DFT results

## NaTlCu12Al16Th2O48 (space group Fm-3)
r2SCAN results
cell volume per atom: 9.1 Å^3/atom

## Li3SrSiO3N (space group P-1)
r2SCAN results
cell volume per atom: 10.9 Å^3/atom

## Hf3TeSe (space group P4/mmm)
r²SCAN+rVV10 results
incompressibility: 63 GPa

## Ba4Cd4Ge19 (space group I-43m)
r2SCAN results
magnetization M: 0.00 μB/atom

## Ba2Pt (space group P42/mnm), elements: metals
r2SCAN results
remark: another defect is cheaper
E_form of the lowest-energy stoichiometric antisite pair: 6.30 eV

## (105)-oriented Ba2Rh2Cu4P5 surface (space group I4/mmm)
r2SCAN results
surface formation energy: 0.81 J m-2

## MgBe4Se2S3 (space group Imm2)
HSE06 results
remark: or more
largest eigenvalue of the HSE06 hole effective mass tensor: 50 mₑ

## ordered Ba2.5Sr0.5MgSi2O8 (space group P2/c)
r2SCAN results
r2SCAN high-frequency relative permittivity: 3.22

## beta-Ba2TiO4
r2SCAN results
D_calc: 5.16 g/cm3
ΔE vs. competing phases: -22 meV atom⁻¹
E_coh per atom: 6.15 eV per atom
experiment: density = 5.3 g/cm³ (pycnometric)

## tenorite (CuO)
r²SCAN+U+rVV10 results
enthalpy of formation: -0.81 eV per atom
experiment: formation enthalpy = -157 kJ/mol (298 K)

## In2(CN2)3 (space group P6_3/mcm)
r²SCAN+rVV10 results
calculated smallest direct gap: 1.15 eV

## ScHf6TiN10 (space group Cm), helium at an interstitial site (He_i)
r2SCAN results
interstitial helium binding energy: -2.57 eV
volume occupied by a single inserted He atom: 6.2 Å^3
change in the cell's net magnetic moment due to a single helium interstitial: 0.00 μB

## ZnInSbTe (space group R3m)
r²SCAN+rVV10 results
modulus of rigidity (G): 22 GPa
tensile modulus: 58 GPa

## Bi4Al5Ir3O18 (space group P2)
r2SCAN results
D_calc: 7.87 g/cm3
ΔE vs. competing phases: 103 meV atom⁻¹
E_coh per atom: 5.24 eV per atom

## Ti33GeSi14 (space group F222)
r2SCAN results
enthalpy of formation: -0.64 eV per atom

## (30-2)-oriented ordered Sr0.25Ca0.75Lu2O4 surface (space group Pm)
r2SCAN results
surface formation energy: 1.28 J m-2

## Ru2Ge3 (space group P-4c2)
r2SCAN results
calculated bandgap energy: 0.46 eV
experiment: band gap = 0.34 eV (tetragonal (high-temperature), high-temperature phase, from resistivity, resistivity vs temperature)

## LiLa4Te5 (space group I4)
r²SCAN+rVV10 results
modulus of rigidity (G): 25 GPa
tensile modulus: 65 GPa

## KLiAgSbSe2S2 (space group C2)
r²SCAN+rVV10 results
calculated bandgap energy: 1.33 eV

## V3MoN5 (space group P63mc), (0001) surface
r2SCAN results
surface formation energy: 2.14 J m-2

## MgNb3Ru4 (space group I4/mmm)
r2SCAN results
incompressibility: 228 GPa

## tetragonal scheelite BiVO4 (space group I41/a), (101) surface
r2SCAN results
surface formation energy: 0.42 J m-2

## AgGa15As15I (space group P3m1)
r²SCANh results
D_calc: 5.34 g/cm3
ΔE vs. competing phases: 97 meV atom⁻¹

## Mo3Ge2Si4 (space group I4/mmm)
r2SCAN results
modulus of rigidity (G): 179 GPa
tensile modulus: 415 GPa

## (0001)-oriented RbNbS2 surface (space group P6_3/mmc)
r2SCAN results
remark: may be polar
surface formation energy: 1.18 J m-2

## Ca3Gd9Al13Si7O44N4 (space group C2)
r2SCAN results
incompressibility: 180 GPa

## β-V2O5 (space group P2_1/m)
r²SCAN+U+rVV10 results
modulus of rigidity (G): 57 GPa
tensile modulus: 141 GPa

## (100)-oriented Pd4HgSb12 surface (space group Im-3)
r2SCAN results
r²SCAN adsorption energy of H: 0.13 eV

## CuCl2 (space group Pnnm)
HSE06+D3 results
calculated bandgap energy: 2.88 eV

## CsFeTe2 (space group I4/mcm)
r²SCAN+rVV10 results
magnetization M: 0.00 μB/atom

## (0001)-oriented Hf9Ta7N24 surface (space group R-3)
r2SCAN results
surface formation energy: 1.27 J m-2

## Bi16Te23 (space group R3m)
r²SCAN+rVV10 results
magnetization M: 0.00 μB/atom